First-principles data

- aqueous species Sb(C3H2O4)(OH)4⁻, octahedral, singlet, ligand bound by 2 carboxyl O; ligand, in any protonation state: malonate: ωB97M-V/SMD//B3LYP-D4 with no outer waters Sb–O(carboxyl) Wiberg bond index 0.43, lowest Sb–OH Wiberg bond index 0.61, highest Wiberg bond index (WBI) between Sb and a hydroxide ligand 0.62